DFT results

beta-trisilicon tetranitride in P63/m, defect pair of P on the Si site and O on the N site, charge 0, Cs symmetry, atom: the defect's O, with 2 Si as neighbours by r2SCAN meta-GGA => highest single-atom vibrational wavenumber with all other atoms frozen 886 1/cm, Einstein-oscillator wavenumber ν̃_E for one atom vibrating along its second-stiffest axis in an otherwise rigid lattice 524 1/cm, lowest principal Einstein frequency of the atom with the rest of the lattice held fixed 359 1/cm
4H-carborundum in P63mc, defect pair of antisite Si on the C sublattice and Cl on the C site, 4H polytype, charge +3, C1 symmetry, atom: the defect's Si, with 4 Si as neighbours by r2SCAN meta-GGA => highest single-atom vibrational wavenumber with all other atoms frozen 557 1/cm, Einstein-oscillator wavenumber ν̃_E for one atom vibrating along its second-stiffest axis in an otherwise rigid lattice 539 1/cm, lowest principal Einstein frequency of the atom with the rest of the lattice held fixed 464 1/cm
alpha-quartz silicon(IV) oxide, C on the O site, charge -2, C1 symmetry, atom: the defect's C, with 3 Si as neighbours by r2SCAN meta-GGA => highest single-atom vibrational wavenumber with all other atoms frozen 1026 1/cm, Einstein-oscillator wavenumber ν̃_E for one atom vibrating along its second-stiffest axis in an otherwise rigid lattice 945 1/cm, lowest principal Einstein frequency of the atom with the rest of the lattice held fixed 403 1/cm
sapphire (aluminium oxide), defect pair of N on the O site and N on the O site, charge 0, C1 symmetry, atom: the other of the defect's two N, with 1 N and 3 Al as neighbours by r2SCAN meta-GGA => highest single-atom vibrational wavenumber with all other atoms frozen 783 1/cm, Einstein-oscillator wavenumber ν̃_E for one atom vibrating along its second-stiffest axis in an otherwise rigid lattice 672 1/cm, lowest principal Einstein frequency of the atom with the rest of the lattice held fixed 457 1/cm
elemental silicon-I, defect pair of a F interstitial defect and substitutional Au, charge +1, Cs but nearly C3v symmetry, atom: the defect's F, with 1 Si as neighbours by r2SCAN meta-GGA (remark: further local modes may be missing) => highest single-atom vibrational wavenumber with all other atoms frozen 662 1/cm, Einstein-oscillator wavenumber ν̃_E for one atom vibrating along its second-stiffest axis in an otherwise rigid lattice 108 1/cm, lowest principal Einstein frequency of the atom with the rest of the lattice held fixed 99 1/cm
monoclinic hafnium dioxide in P21/c, defect pair of Y on the Hf site and C on the O site, charge +3, at a 3-fold site of O, C1 symmetry, atom: the defect's C, with 2 O, 1 Hf and 1 Y as neighbours by r2SCAN meta-GGA => highest single-atom vibrational wavenumber with all other atoms frozen 1148 1/cm, Einstein-oscillator wavenumber ν̃_E for one atom vibrating along its second-stiffest axis in an otherwise rigid lattice 1018 1/cm, lowest principal Einstein frequency of the atom with the rest of the lattice held fixed 330 1/cm
baddeleyite (zirconium oxide), defect pair of a H interstitial defect and La on the Zr site, charge -2, C1 symmetry, atom: the defect's H, with 2 Zr, 4 O and 1 La as neighbours by r2SCAN meta-GGA => highest single-atom vibrational wavenumber with all other atoms frozen 1289 1/cm, Einstein-oscillator wavenumber ν̃_E for one atom vibrating along its second-stiffest axis in an otherwise rigid lattice 1193 1/cm, lowest principal Einstein frequency of the atom with the rest of the lattice held fixed 896 1/cm
h-boron nitride, defect pair of a H interstitial defect and Si on the B site, at the measured lattice, charge 0, C3v symmetry, atom: the defect's H, with 1 Si as neighbours by r2SCAN meta-GGA => highest single-atom vibrational wavenumber with all other atoms frozen 2501 1/cm, Einstein-oscillator wavenumber ν̃_E for one atom vibrating along its second-stiffest axis in an otherwise rigid lattice 790 1/cm, lowest principal Einstein frequency of the atom with the rest of the lattice held fixed 786 1/cm
zinc-blende gallium monophosphide in F-43m, N on the P site, charge 0, Td symmetry, atom: the defect's N, with 4 Ga as neighbours by r2SCAN meta-GGA => highest single-atom vibrational wavenumber with all other atoms frozen 464 1/cm, Einstein-oscillator wavenumber ν̃_E for one atom vibrating along its second-stiffest axis in an otherwise rigid lattice 463 1/cm, lowest principal Einstein frequency of the atom with the rest of the lattice held fixed 463 1/cm
cubic diamond (carbon), defect pair of substitutional O and substitutional N, charge +1, C3v symmetry, atom: the defect's O, with 3 C as neighbours by r2SCAN meta-GGA => highest single-atom vibrational wavenumber with all other atoms frozen 724 1/cm, Einstein-oscillator wavenumber ν̃_E for one atom vibrating along its second-stiffest axis in an otherwise rigid lattice 708 1/cm, lowest principal Einstein frequency of the atom with the rest of the lattice held fixed 657 1/cm
zinc-blende SiGe in F-43m, B on Ge's site next to interstitial H, an ordered alloy, charge 0, C3v symmetry, atom: the defect's H, with 1 B and 1 Si as neighbours by r2SCAN meta-GGA => highest single-atom vibrational wavenumber with all other atoms frozen 1859 1/cm, Einstein-oscillator wavenumber ν̃_E for one atom vibrating along its second-stiffest axis in an otherwise rigid lattice 441 1/cm, lowest principal Einstein frequency of the atom with the rest of the lattice held fixed 440 1/cm
wurtzite zinc monoxide, O self-interstitial, charge 0, C1 but nearly Cs symmetry, atom: the defect's O, with 1 O and 2 Zn as neighbours by r2SCAN meta-GGA => highest single-atom vibrational wavenumber with all other atoms frozen 684 1/cm, Einstein-oscillator wavenumber ν̃_E for one atom vibrating along its second-stiffest axis in an otherwise rigid lattice 548 1/cm, lowest principal Einstein frequency of the atom with the rest of the lattice held fixed 195 1/cm
HfSiO4 in I41/amd, F on O's site next to a vacancy of O, charge +1, C1 symmetry, atom: the defect's F, with 1 Si and 2 Hf as neighbours by RPBE at r2SCAN's lattice => highest single-atom vibrational wavenumber with all other atoms frozen 461 1/cm
sinoite (disilicon dinitride oxide), P on the Si site, charge +1, C1 symmetry, atom: the defect's P, with 1 O and 3 N as neighbours by r2SCAN meta-GGA => highest single-atom vibrational wavenumber with all other atoms frozen 683 1/cm, Einstein-oscillator wavenumber ν̃_E for one atom vibrating along its second-stiffest axis in an otherwise rigid lattice 659 1/cm, lowest principal Einstein frequency of the atom with the rest of the lattice held fixed 650 1/cm